crystal  space group  system  functional  result  lab value
hafnium(III) nitride (HfN)  P63/mmc, no. 194  -  DFT-r2SCAN  unit cell dimension a 3.144 Å; lattice constant c 5.427 Å; density ρ 13.76 g/cm³; nearest-neighbor distance averaged over all atoms 2.266 Å; minimum nearest-neighbour distance 2.266 Å  HfN (Fm-3m): density 13840 kg/m³
GaAlSeS  P3m1, no. 156  -  HSE06+D3  unit cell dimension a 3.668 Å; lattice constant c 8.110 Å; density ρ 3.651 g/cm³; nearest-neighbor distance averaged over all atoms 2.384 Å; average nearest-neighbor distance around Se (CN = 3) 2.437 Å  -
BeCd4Te5  I-4, no. 82  Tl incorporated on the Cd sublattice, 1/12 substitution  DFT-r2SCAN  unit cell dimension a 10.10 Å; lattice constant c 6.427 Å; average distance from the dopant site to its 4 nearest neighbors 3.042 Å; volume change per atom 1.658 %  -
Ga4NP3  Pmm2, no. 25  S incorporated on the P sublattice (site 1 of 2), 1/12 substitution  DFT-r2SCAN  unit cell dimension a 3.714 Å; unit-cell parameter b 7.418 Å; lattice constant c 5.168 Å; average distance from the dopant site to its 4 nearest neighbors 2.412 Å; volume change per atom 0.426 %  -
InGa2B2As5  Cm  -  DFT-r2SCAN  unit cell dimension a 6.619 Å; unit-cell parameter b 3.821 Å; lattice constant c 16.07 Å  -
MgTi2Rh3  P4/mmm, no. 123  Pd incorporated on the Rh sublattice (next to 4 Mg, 6 Rh and 4 Ti), 1/12 substitution  DFT-r2SCAN  unit cell dimension a 3.114 Å; lattice constant c 9.231 Å; average distance from the dopant site to its 14 nearest neighbors 2.881 Å; volume change per atom 0.506 %  -
Ba2LaAg5S6  C2/m  Br substituting for S (next to 5 Ag), 1 in 12  DFT-r2SCAN  unit cell dimension a 14.15 Å; unit-cell parameter b 4.284 Å; lattice constant c 11.35 Å; average distance from the dopant site to its 5 nearest neighbors 3.038 Å; volume change per atom 2.233 %  -
Nb7Rh  R-3m, no. 166  -  DFT-r2SCAN  unit cell dimension a 9.272 Å; lattice constant c 11.20 Å  -